Computed values

LC-ωPBE-D3(BJ)/SMD//B3LYP-D4 predicts that the aqueous cleavage of the Si-N bond of Si(NH2)3-NHSiH3 (a cluster model of silicon nitride) by water (helped by ethylenediamine) (3 further explicit waters, etchant at 1 mol/L, associative path) (remark: this method missed its lab check) has a Gibbs energy of the third reaction intermediate (adduct) minus the summed Gibbs energies of the individual reactants at 25 °C of -4.7 kJ/mol, a fourth transition-state free energy with respect to infinitely separated reactants (hydrogen transfer, 25 °C) of 55.6 kJ/mol, a G(INT4, adduct) − G(separated reactants) at 25 °C of 46.8 kJ/mol, a ΔG(INT5, adduct) at 25 °C relative to separated reactants of 23.2 kJ/mol, a free energy of the sixth transition state (Si-N bond breaking) relative to the isolated reactants at 25 °C of 37.3 kJ/mol and a ΔGPC relative to isolated reactants (T = 25 °C) of -12.0 kJ/mol.
r²SCAN on r²SCAN+rVV10 geometries gives a free-standing (110) film of 5 cation layers cut from zinc blende (F-43m) GaN (4.5 x 4.5 x 4.5 Å reference cell for hkl, uncovered surfaces) (remark: not checked against measurements) a γ_surf (mean of both faces) of 2.04 J/m2, an energy relative to bulk wurtzite (P63mc) of 741.5 meV per cation, an energy of the crystal that it was cut from relative to the bulk wurtzite (P63mc) phase of 13.8 meV per cation and an abs. face-to-face vacuum-level offset of 0.00 eV.
r²SCAN with spin–orbit coupling + Boltzmann transport with a constant mean free path predicts that Ba7Al13 [P-3m1] (r2SCAN-relaxed structure) (remark: the same calculation in r2SCAN missed its lab check; a component's sign depends on the scattering that is assumed; so anisotropic that a polycrystal's value can lie far from the mean) has a low-field ordinary Hall constant at 295 K for a field applied along the a direction (positive if hole-like) of 8.10 ×10⁻¹⁰ m³/C, an initial slope dρ_H/dB of the ordinary Hall resistivity at 295 K for B ∥ c (negative if electron-like) of 1.55 ×10⁻¹⁰ m³/C and an ordinary RH at 295 K (low-field limit, directional average, negative if electron-like) of 5.92 ×10⁻¹⁰ m³/C.
LAK on r²SCAN geometries predicts that an O atom (bonded to 1 Ga and 2 Zn at 1.85 to 1.95 Å) in a-InGaZnO (In:Ga:Zn = 1:1:2) (defect-free, melt-quenched sample 5) (remark: such values missed their lab check; a learned potential made the glass) has a C_Q(¹⁷O) of 3.98 MHz.
B3LYP-D4/C-PCM with no outer waters predicts that [Au(S2O3)2]³⁻ in aqueous solution (linear, singlet, ligand bound by 2 S; ligand, in any protonation state: thiosulfate) has a largest harmonic wavenumber of 1121 1/cm.
HSE06 predicts that Cr on Si's site in Si2N2O [Cmc21] (in its lowest form at each charge) (remark: not checked against measurements) has a relaxation volume for q = -1, EF at the VBM of 10.7 Å³ and an Ω_rel for q = -1 with EF at the conduction-band minimum of 1.4 Å³.
RPBE ΔSCF on r²SCAN+rVV10 geometries gives a C atom (in CO; bonded to O, and to Ir of the surface) of reacted CoCp(CO)2 (split into C6H5CoO (on Ir) and CO (on Ir)) on 0.25 ML O(fcc)/Ir(111)-(2×2) (at a coverage of 0.98/nm²) (remark: its lab check passed, but had no case like this; other products may be lower) a C 1s binding energy (referenced to the Fermi level, calibrated to one measured line) of 286.00 eV.
harmonic transition-state theory on rev-vdW-DF2 predicts that the decomposition of adsorbed SiClN(C(CH3)(NCH(CH3)2))(CH(CH3)2) to adsorbed SiN(C(CH3)(NCH(CH3)2))(CH(CH3)2) and an adsorbed chlorine atom on the Ni termination of δ-Ni2Si(100) (indexed with b < a < c) (remark: this method missed its lab check on barriers) has a log10(k1/s⁻¹), forward step, T = 200 °C of 9.6, a log10(k1/s⁻¹), forward step, T = 300 °C of 10.1 and a log10(k1/s⁻¹), forward step, T = 400 °C of 10.5.
HSE06-D3(BJ)//r²SCAN+rVV10 gives the reaction O-H* + MoF6 → O-MoF5* + HF at a full inhibitor layer of trimethoxy(propyl)silane (bound by Si(nPr)(OMe)3 + H* → SiC5H13O2* + CH4O; 2.8 per nm²) on amorphous SiO2 surface bearing 4.1 OH groups per nm² (1.45 nm² of surface per supercell) (remark: not checked against measurements; one patch of a glass that a learned potential made; the slab has a lower form) a transition-state energy referenced to the reactants at infinite separation of 2.25 eV, an activation barrier from the adsorbed state of 2.53 eV, a reaction energy from the separated reactants to the adsorbed products of 1.97 eV and an overall energy change of reaction from isolated reactants to isolated products of 1.38 eV.
HSE06 on r²SCAN geometries predicts that an In atom (with a share of the trapped electrons; neighbours O at 2.07, 2.09 and 2.26 Å; nearest metal Ga at 2.63 Å; 3.97 Å from the defect) at interstitial H (charge -1; as a hydroxyl; nearest metals Ga at 2.2 Å, Ga at 2.3 Å, Ga at 2.6 Å, Zn at 2.7 Å and Ga at 2.8 Å) in amorphous InGaZnO4 (cooled at 270 K/ps) (remark: such values missed their lab check, which had only other elements; a learned potential made the glass; metals trap two of the electrons, and in HSE06 such forms are almost never as stable as charge +1; includes a lasting rearrangement of the glass; the sign means little, as η is near 1) has a ¹¹⁵In NQCC (C_Q) of 437 MHz and an electric-field-gradient (EFG) asymmetry η of 0.94.
r²SCAN+rVV10 predicts that Hf0.5Zr0.5O2:Y (Pca2₁, 6.25% cation-site substitution, 1.56% of O sites vacant for charge balance) ((111) layer biaxially strained by +2%, one Hf15Zr15Y2O63 quasirandom cell, no configurational averaging) (remark: not checked against measurements) has a lattice parameter a of 5.302 Å, a unit-cell dimension along the b axis of 5.099 Å and a unit-cell dimension along the c axis of 5.125 Å.
RPBE predicts that Fe on Co's site in hcp Co [P63/mmc] (remark: this method missed its lab check) has a change in defect formation energy at -1.5% volumetric strain under hydrostatic deformation of 20 meV, a change in defect formation energy at +1.5% volumetric strain under hydrostatic deformation of -20 meV, a change in defect formation energy at -2% biaxial strain in the (001) plane of 6 meV, a change in defect formation energy at +2% biaxial strain in the (001) plane of -9 meV, a change in defect formation energy at -1% strain under uniaxial stress along [100] of 0 meV and a change in defect formation energy at +1% strain under uniaxial stress along [100] of -2 meV.
rev-vdW-DF2 gives an adlayer of atomic H on Al/Co-terminated CoAl(110) (0.91 nm² cell) an eΦ at an adsorbate coverage of 17.6 per nm² of 4.33 eV, a Bader net charge per adsorbed species (mean) at 17.6/nm² of -0.40 e, an eΦ at an adsorbate coverage of 19.7 per nm² of 4.24 eV, a Bader net charge per adsorbed species (mean) at 19.7/nm² of -0.39 e, an eΦ at an adsorbate coverage of 21.9 per nm² of 4.50 eV and a Bader net charge per adsorbed species (mean) at 21.9/nm² of -0.38 e.
LAK + Boltzmann transport with a constant mean free path predicts that HfPdGa [P-62c] (r2SCAN structure) (remark: not checked against measurements) has an orbital MR (B ⊥ I, Bλ = 100 T nm, three-axis average) of 2.1 %, an orbital MR (B ⊥ I, Bλ = 1000 T nm, three-axis average) of 55 %, a longitudinal Lorentz-force magnetoresistance Δρ/ρ0 (three-axis mean, B × mean free path = 100 T nm) of 1.0 % and a longitudinal Lorentz-force magnetoresistance Δρ/ρ0 (three-axis mean, B × mean free path = 1000 T nm) of 26 %.
LAK on r²SCAN geometries gives a Zn atom (bonded to 4 O at 1.93 to 2.03 Å) in a-InGaZnO (In:Ga:Zn = 1:3:6) (defect-free, melt-quenched sample 2) (remark: such values missed their lab check; a learned potential made the glass; the sign means little, as η is near 1) a ⁶⁷Zn NQCC (C_Q) of -15.0 MHz.
RPBE//rev-vdW-DF2 gives N-covered Al3Ta(110) surface with Al termination (atomic N adlayer) (slab area 1.4 × 10⁻¹⁴ cm² per cell) (remark: not checked against measurements; the surface itself rearranges; lies above a mixture of thinner and denser layers in rev-vdW-DF2) an adlayer formation energy per adsorbate at 4.3/nm², with gas-phase N2 as the reference state of -0.41 eV and an adlayer formation energy per adsorbate at 6.5/nm², with gas-phase N2 as the reference state of -0.37 eV.
r2SCAN gives an O atom (bonded to 1 In, 1 Ga and 2 Zn; 2.69 Å from the defect) at an O vacancy (charge +2; the missing O was bonded to 1 In and 2 Ga; nearest metals Ga at 2.2 Å, In at 2.6 Å, Ga at 3.0 Å, Zn at 3.4 Å and In at 3.5 Å) in a-InGaZnO (In:Ga:Zn = 1:3:2) (remark: not checked against measurements; a learned potential made the glass; includes a lasting rearrangement of the glass; without the cell's charged background, about 0.2 eV higher per unit of positive charge; with the core hole its sign may differ) an initial-state O 1s core-level shift (CLS) from the mean O binding energy in the defect-free film of 0.72 eV and a change in the atom's initial-state O 1s binding energy on introducing the defect of 0.16 eV.
r²SCAN on r²SCAN+rVV10 geometries gives a vacancy of O at the 180° domain wall on (010) in polar orthorhombic (Pca21) Hf0.5Zr0.5O2 (with the tetragonal pattern kept and the polar layers in register, cations ordered in planes that alternate along c, charge +1, defect at (0.25, 0.75, 0.25) of the non-polar parent's cell, 3-fold O site, one defect per 53 Å² of wall, wall moving with oxygen staying in its cation tetrahedron) (remark: not checked against measurements; the wall slides freely from some places; uncorrected for its images' field, which can attract the wall) an overall barrier to wall passage through the defect, lower-barrier direction of 0.277 eV and an overall energy barrier for the domain wall to pass the defect, harder direction of 0.315 eV.
PBEsol gives the band of the antisymmetric Si-H stretch of SiH3 bonded to Ge (2 modes per cell) at the reacting site after the step SiH3CH3(g) → SiH3* + CH3* (at the two atoms of one dimer (bare Ge and bare Ge)) on otherwise H-covered Si(001)-2×1 (2.4 nm² cell) (remark: the product may have lower forms) an intensity-weighted mean harmonic frequency of 2148 1/cm.
HSE06 gives La hopping between interstitial positions in monoclinic zirconium oxide [P2_1/c] (path: the lowest for long-range travel along one line, charge +3) (remark: a rival form or path lies close; not checked against measurements) a ΔVm (> 0 if the migration barrier rises under compression) of -4.6 Å³, a biaxial strain sensitivity of the activation energy for migration, (001) plane, tension positive of 149 meV/% and a dE_m/dε (uniaxial stress ∥ [100], tensile ε > 0) of 65 meV/%.
LAK on r²SCAN geometries gives a Zn atom (neighbours O at 1.87, 1.93 and 2.04 Å; nearest metal Zn at 2.68 Å; 1.93 Å from the defect) at an O vacancy (charge +1; the missing O was bonded to 2 In and 2 Zn; nearest metals Zn at 1.8 Å, Zn at 1.9 Å, In at 2.0 Å, In at 2.4 Å and Ga at 3.7 Å) in amorphous In-Ga-Zn oxide (In:Ga:Zn = 2:1:1) (remark: a learned potential made the glass; it may ionize in a larger cell; this form is never the stable one in HSE06) a s-orbital spin population in the atom's PAW sphere of 0.024 electrons, a p-orbital spin population in the atom's PAW sphere of 0.023 electrons and a d-orbital spin population in the atom's PAW sphere of 0.010 electrons.
transition-state theory on r²SCAN+rVV10 gives the reaction HfI4 → HfI3* + I* at a full inhibitor layer of butanethiol (bound by BuSH → C4H9* + S* + ½ H2; 2.7 per nm²), less one molecule per cell, on pristine W(110) (lateral cell area 1.48 nm², under 10 Pa of gas) (remark: not checked against measurements; from a constrained structure, not a true saddle; the inhibitors move aside, over an unknown barrier; the product can fall back, so it assumes a further step that takes 1 s; with estimated vibrations) a log10(net TOF / s⁻¹) at 150 °C, without competing reactions of -0.2, a log10(net TOF / s⁻¹) at 250 °C, without competing reactions of 0.0 and a log10(net TOF / s⁻¹) at 350 °C, without competing reactions of 0.1.
scalar-relativistic r²SCAN gives a single gas-phase pair of neutral He and Ne atoms (lowest state found, referenced to the free atoms) (remark: this method missed its lab check on noble gases' repulsion below 80 eV) an energy relative to the separated atoms at R = 2 Å of 0.132 eV, an energy relative to the separated atoms at R = 2.2 Å of 0.051 eV and an energy relative to the separated atoms at R = 2.4 Å of 0.019 eV.
HSE06 predicts that a Si dangling bond (backed by two Si and one O) near the interface of SiO2 on Si0.75Ge0.25(001) strained to Si (0.8 Å into the Si0.75Ge0.25 from interface 2) (remark: one site in one model; shallow levels aren't counted) has an energetically favoured charge state with EF at the top of the Si0.75Ge0.25 valence band of 1 e and a favored charge state under n-type-limit conditions, EF = EC of Si0.75Ge0.25 of 0.00 e.